| crystal | symmetry | method | formation energy per atom [eV/atom] |
|---|---|---|---|
| S1 Se1 Zr1 | P2₁/m | rev-vdW-DF2 | -1.55 |
| Ga3 In3 S3 Se1 Te2 | P31m | PBEsol+D3(BJ) | -0.39 |